- LiPrGe₂ in No. 62: r²SCAN Re(ε) at 633 nm 9.7, absorptive part ε2 of the complex permittivity for 633 nm light 16
- TiV₂Te₆ in No. 2: r2SCAN+rVV10 C11 33.9 GPa, C12 17.2 GPa, C13 17.0 GPa, C22 71.2 GPa, C23 26.6 GPa, C33 73.9 GPa